First-principles data

## MnPt5Zn4 [P4/mmm]
DFT-r2SCAN results
Mn-projected spin moment magnitude from a calculation with spin-orbit coupling: 4.03 Bohr magnetons

## tetragonal Y$_2$NiAu$_3$Al$_4$ [#115]
DFT-r2SCAN results
E$_{form}$: -0.7 eV per atom

## C22H22Cl2S2 [P-1]
r²SCAN+rVV10 results
m$_h$* (2° from b): 2.0 mₑ
m$_h$* (26° from a*): 6.3 mₑ
hole mass m$_h$ at 7 degrees from [10−1]: 12 mₑ

## orthorhombic Hf$_5$MnCo$_6$ [#71]
DFT-r2SCAN results
calculated E$_g$: 0.0 eV

## double perovskite Cs2AgAsCl6 [Fm-3m]
r²SCAN+rVV10 results
energy separation ΔE to the next valence band: 0.94 eV

## tetragonal MgTi$_2$Ir$_3$ [#123]
DFT-r2SCAN results
intensity reflection coefficient at 450 nm: 52 %
intensity reflection coefficient at 550 nm: 51 %
intensity reflection coefficient at 633 nm: 52 %
intensity reflection coefficient at 650 nm: 52 %

## tetragonal spinel ferrous chromite
r²SCAN+U results
incompressibility: 193 GPa
experiment: FeCr2O4 (chromite, spinel, Fd-3m): bulk modulus 203.3 GPa (single crystal, 298 K, adiabatic)

## monoclinic Bi$_4$O$_5$I$_2$ [#4]
DFT-r2SCAN results
NN Bi–O separation: 2.08 Å
NN Bi–I separation: 3.28 Å

## tetragonal Rh$_2$TaGe [#139]
DFT-r2SCAN results
calculated E$_g$: 0.0 eV

## trigonal CsCrOsO$_6$ [#149]
DFT-r2SCAN results
mean Cr spin magnetic moment including the spin polarization it induces: 2.82 Bohr magnetons

## trigonal Cr$_2$Te$_3$ (dichromium tritelluride) [#163]
DFT-r2SCAN results
g(E$_F$): 0.23 per eV per atom

## monoclinic K$_2$Mo$_3$O$_{10}$ (dipotassium trimolybdate) [#15]
DFT-HSE06 results
calculated E$_g$: 4.8 eV